Calculated properties

compound & system & functional & remark & result \\
\hline
gaseous InMe(Me-amd) & name: (N,N'-dimethylacetamidinato)(methyl)indium & G0W0@ωB97X-D3(BJ)//ωB97X-D3(BJ) & not checked against measurements & binding energy of occupied level 25 (counted from the highest, with levels of like energy grouped) 29.0 eV \\
gaseous Pd(MeCp)(allyl) & name: (allyl)(methylcyclopentadienyl)palladium & G0W0@ωB97X-D3(BJ)//ωB97X-D3(BJ) & not checked against measurements & binding energy of occupied level 25 (counted from the highest, with levels of like energy grouped) 26.5 eV \\
gaseous IrCp(CO)(PMe3) & name: carbonyl(cyclopentadienyl)(trimethylphosphine)iridium & G0W0@ωB97X-D3(BJ)//ωB97X-D3(BJ) & not checked against measurements & binding energy of occupied level 25 (counted from the highest, with levels of like energy grouped) 27.0 eV; binding energy of occupied level 26 (counted from the highest, with levels of like energy grouped) 32.7 eV \\